First-principles data

## AgCuPd2La2Ca2 (Cm)
r2SCAN results
average distance from Cu to its 9 nearest neighbors: 3.032 Å
average distance from Ag to its 9 nearest neighbors: 3.078 Å

## Nb3Si2 (P4/mbm), (101) surface, 6.2-Å-thick slab
HSE06 results
vacuum work function: 3.8 eV

## InSc2Mg (Fm-3m)
LDA results
density of states N(E) averaged over approximately EF ± 0.4 eV: 0.810 states/eV per atom

## GaCl3, sheet
MGGAC results
ionization potential: 8.8 eV

## AgCu2Ni4 (Amm2)
MACE-MPA-0 (machine-learned potential) results
V/N: 12 Å³/atom

## SnLiRbCl6 (P312)
r2SCAN results
ΔEf: -1.6 eV per atom

## Hf3S4SeTe (Cm)
rVV10 results
V/N: 25 Å³/atom

## CuRuYLa (F-43m), (110) surface, 12.2-Å-thick slab
optB86b-vdW results
vacuum work function: 3.2 eV

## Sn2CuAu (P1), neutral interstitial Sn (Sn_i), 24 atoms per supercell, pure elements as reference
r2SCAN results
energy of formation: 1.5 eV

## 2H-niobium disulphide, substitutional Ge on the S site (GeS), x_Ge = 6.25%
SCAN+rVV10 results
density of states N(E) averaged over approximately EF ± 0.4 eV: 0.459 states/eV per atom

## Mo2HfN3 (P6_322), neutral vacant Mo site (VMo) (site 2 of 2), simulation box of 36 atoms
r2SCAN results
density of states N(E) averaged over approximately EF ± 0.4 eV: 0.373 states/eV per atom

## Zn6SeTe5 (Cm), neutral vacant Zn site (VZn) (site 3 of 6), 36 atoms per supercell, pure elements as reference
LDA results
remark: doubtful: it includes the strain energy of another functional's geometry
energy of formation: 2.4 eV

## ScZr2Co, (100) film, about 9 Å thick (on the ordered crystal's own axes), with Ir for the outermost Co
LDA results
magnetic moment per atom: 0.0 Bohr magnetons per atom

## alpha-EuB3O6, neutral vacant B site (VB) (4-fold site), 40 atoms per supercell, pure elements as reference
HSE06 results
remark: doubtful: it includes the strain energy of another functional's geometry
energy of formation: 12.1 eV

## ZnZr2Si (C2), substitutional Mo on the Zr site (MoZr) (next to 3 Si and 4 Zn), 1 out of 14
SOGGA results
remark: doubtful: it includes the strain energy of another functional's geometry
substitution energy: 1.3 eV

## CuAu-ordered copper indium disulfide (P-4m2), substitutional As on the In site (AsIn), 1 out of 8
HSE06 results
calculated largest gap near EF: 1.396 eV
calculated occupied-unoccupied gap: 1.396 eV
measured: undoped CuInS2 (chalcopyrite, I-42d): band gap 1.54 eV

## InAlSe2 (C2/c), (001) surface, 12.3 Å film
HSEsol results
electron affinity (EA): 3.8 eV

## Cu2LaSb2Se2O4 (Fmmm), substitutional Ag on the Cu site (AgCu), 1 out of 6
r2SCAN+rVV10 results
remark: doubtful: the cells may differ in a second way, such as a distortion that only some of them made, so their differences needn't come from the stated change
unit cell dimension a: 5.531 Å
lattice parameter b: 5.680 Å
length of lattice vector c: 24.32 Å
average distance from the dopant site to its 8 nearest neighbors: 2.734 Å
relative change in mean atomic volume: 4.617 %

## Au2Nb (P6/mmm), (11-20) surface, 11.6-Å-thick slab
HISS results
density of states N(E) averaged over approximately EF ± 0.2 eV: 0.711 states/eV per atom

## AlZn3 (I4/mmm), neutral antisite Zn on the Al sublattice (ZnAl), 32-atom host supercell, Zn-rich regime
SevenNet-l3i5 (machine-learned potential) results
energy of formation: 0.0 eV

## FeLa2MgO6 (R-3), neutral antisite Fe on the Mg sublattice (FeMg), simulation box of 40 atoms
PBEsol results
density of states N(E) averaged over approximately EF ± 0.4 eV: 0.374 states/eV per atom
near-EF spin polarization: -92.73 %
total spin magnetic moment of the cell: 12 μB
largest local spin magnetic moment μ_spin: 3.304 μB

## CaB2H8 (P4_2/m), substitutional Mg on the Ca site (MgCa), 1 out of 4
M06-SX results
calculated largest gap near EF: 6.883 eV
calculated occupied-unoccupied gap: 6.883 eV

## AlCu5, (10-10)-cut slab, ~8 Å thick ({11-20} of the parent hexagonal lattice), outermost Cu replaced by Ru
HSE06 results
calculated E_gap: 0.0 eV

## Hg2CdTe3 (I-4m2)
r2SCAN results
unit cell dimension a: 4.643 Å
length of lattice vector c: 19.73 Å